Computed values

## β-Si3N4(0001) with mixed NH2 (6.0 per nm²) and NH (6.0 per nm²) termination, reaction N-H* + Ni(iPr-amd)2 → N-Ni(iPr-amd)* + HiPr-amd (first ligand exchange; iPr-amd = N,N'-diisopropylacetamidinato), in-plane supercell area 1.50 nm²
transition-state theory on ωB97M-V//r²SCAN+rVV10 results
remark: r2SCAN+rVV10 missed its lab check on barriers; a higher saddle may lie on the way; a spin crossing wasn't calculated; the products lie above the transition state
log10[k(100 °C)/s⁻¹], starting from the adsorbed state: 7.5
log10[k(200 °C)/s⁻¹], starting from the adsorbed state: 8.7
log10[k(300 °C)/s⁻¹], starting from the adsorbed state: 9.4
log10[k(400 °C)/s⁻¹], starting from the adsorbed state: 10.0

## amorphous SiO2 with 1.4 free OH per nm², etch step (*O)3Si(OH) + HF(g) + H2O(g) → (*O)3SiF + H2O(g) + H2O(g) (HF replacing OH, with H2O as the proton's relay), at the Si that starts bonded to O at 1.62, O at 1.63, O at 1.65 and O at 1.66 Å, whose 1.62 Å bond breaks, 1.45 nm² cell
transition-state theory on RPBE//r²SCAN+rVV10 results
remark: r2SCAN+rVV10 missed its lab check on barriers; one patch of a glass that a learned potential made; one site of one small amorphous model; the surface is metastable, as it has a lower form
log base 10 of the per-second reaction rate constant of the adsorbed species at 25 °C: -2.3
log base 10 of the per-second reaction rate constant of the adsorbed species at 250 °C: 3.5
log base 10 of the per-second reaction rate constant of the adsorbed species at 600 °C: 6.5

## clean Si0.5Ge0.5(001)-2×1, strained to the lattice of Si (−2.0%), reaction PH3(g) → PH2* + H* (dissociative adsorption; PH2 goes to the Si atom and H to the Ge atom) at the two atoms of one dimer (bare Si and bare Ge), 2.36 nm² cell
transition-state theory on RPBE//r²SCAN+rVV10 results
remark: r2SCAN+rVV10 missed its lab check on barriers; one random arrangement of the alloy
log10[k(800 °C)/s⁻¹], starting from the adsorbed state: 8.6
log10[k(1000 °C)/s⁻¹], starting from the adsorbed state: 9.2

## otherwise chlorine-terminated Ge(001) 2x1 surface, reaction F* + H* → HF(g) (recombinative desorption) at the two atoms of one dimer (Ge-F and Ge-H), in-plane supercell area 2.56 nm²
transition-state theory on r²SCAN+rVV10 results
remark: this method missed its lab check on barriers
log10 of k in 1/s for the activated step at a temperature of 300 °C: -1.4
log10 of k in 1/s for the activated step at a temperature of 400 °C: 0.7
log10 of k in 1/s for the activated step at a temperature of 500 °C: 2.4

## otherwise H-covered Si(001)-2×1, reaction GeCl3* + H* → GeCl2* + HCl(g) (elimination from an adsorbed fragment; the group's Cl leaves with the other site's H) at the two atoms of one dimer (Si-GeCl3 and Si-H), 2.36 nm² cell
transition-state theory on rev-vdW-DF2//r²SCAN+rVV10 results
remark: not checked against measurements; the products lie above the transition state; the saddle may be that of another motion
decimal log of the per-second rate constant for surmounting the reaction barrier at 400 °C: -3.8
decimal log of the per-second rate constant for surmounting the reaction barrier at 600 °C: 0.3
decimal log of the per-second rate constant for surmounting the reaction barrier at 800 °C: 2.9
decimal log of the per-second rate constant for surmounting the reaction barrier at 1000 °C: 4.7